DFT results

formula	symmetry	system	method	remark	result
NbFeGa	Pnma, #62	-	GGA-PBE	-	magnetic moment 0.6 μB/atom
ordered WS1.5Te0.5	P3m1, #156	+1% uniaxial strain along [1-100]	rev-vdW-DF2	-	V/N 20 A^3/atom
Ba3ZrSn2O9	P4/mmm	-	LAK	-	calculated band-gap energy 2.8 eV
Hf3Zr4Ge	Pmm2, #25	-	r2SCAN+rVV10	doubtful: it includes the strain energy of another functional's geometry	heat of formation -0.1 eV/atom
HfW2N3	P2/m, #10	-	GGA-PBEsol	-	calculated band-gap energy 0.0 eV
Al2Cu	P-3m1, #164	-	DFT-LDA	-	near-Fermi-level density of states (DOS, window half-width ≈ 0.2 eV) 0.232 states/eV per atom; mean Fermi velocity ⟨vF⟩ 10.67 10⁵ m/s
ordered WSe0.75Te1.25	Pm, #6	-	r2SCAN+D3(BJ)	-	near-Fermi-level density of states (DOS, window half-width ≈ 0.4 eV) 0.213 states/eV per atom
Al3As2Sb	Imm2, #44	+0.8% uniaxial strain along [100]	DFT-LDA	-	V/N 24 A^3/atom